r2SCAN predicts that NbAl3 in I4/mmm (D022 structure, in tension along [001], other stresses relaxed) has an initial modulus of elasticity of 279 GPa.
r2SCAN gives tetragonal Pt2Si in I4/mmm (in tension along [100], other stresses relaxed) an initial modulus of elasticity of 147 GPa.
r2SCAN+rVV10 predicts that orthorhombic P in Cmce (black-phosphorus-type structure, axes a < c < b, in tension along [010], other stresses relaxed) has an initial modulus of elasticity of 46 GPa.